DFT results

Q: What does PBEsol on r2SCAN geometries give for Mn migration by the vacancy mechanism in ZrB2 in P6/mmm (on Zr's site, paired with a vacancy of Zr) (remark: the same calculation in r2SCAN missed its lab check; may not be converged with the cell's size)?
A: The activation energy of diffusion at a fixed vacancy concentration is 5.02 eV.